Calculated properties

ThTc2Si2 (#139), neutral vacant Tc site, +1.6% biaxial strain in the (001) plane of the ordered structure, 25-atom supercell; AM05; average DOS within approximately ±0.4 eV of the Fermi level 0.846 states/eV per atom
rutile VO2(100) surface (#136), 6.8 Å thick layer; DFT (PBEsol); average nearest-neighbor distance ⟨dNN⟩ 1.822 Å; extent of the slab's atomic coordinates along the surface normal 6.469 Å; minimum nearest-neighbour distance 1.770 Å
Mg3ZnHg2O6 (#5); MACE-MPA-0 (machine-learned potential); VRH shear modulus G 30.62 GPa; VRH Young's modulus 83.02 GPa; maximum zone-centre phonon frequency ω_max of the modelled cell 498.5 1/cm; mixing enthalpy with respect to P-4m2 MgZnO2 and P-4m2 MgHgO2 7.865 meV/atom
SiO2 (R32), (10-10) surface, 4.6 Å film; WC; CBM depth below vacuum 2.93 eV; vs experiment: SiO2 (amorphous): electron affinity 0.9 eV (298 K)